Q: What does PET-OMat-S (machine-learned potential) give for MnReFe4Al6 in C2/m (remark: doubtful: the cell and its end members may not have kept one structure)?
A: The mixing energy relative to MnFe$_{2}$Al$_{3}$ and ReFe$_{2}$Al$_{3}$ in the Cmmm structure is -2.795 meV per atom.